First-principles data

Compound	Symmetry	Functional	Result
CoSn2 (cobalt distannide)	#140	r2SCAN meta-GGA	ρ 9.11 g/cm3
RbLiLa2O4	#160	r2SCAN meta-GGA	ρ 5.05 g/cm3; formation energy with respect to competing phases 84 meV per atom; atomisation energy per atom 5.55 eV atom⁻¹
Eu2Ir2I	P-6m2	r2SCAN meta-GGA	ρ 9.59 g/cm3; formation energy with respect to competing phases -59 meV per atom; atomisation energy per atom 4.97 eV atom⁻¹; DOS(E_F) 0.67 per eV per atom
LiBiO2	#164	r2SCAN+rVV10	ρ 7.48 g/cm3; formation energy with respect to competing phases 280 meV per atom; atomisation energy per atom 3.83 eV atom⁻¹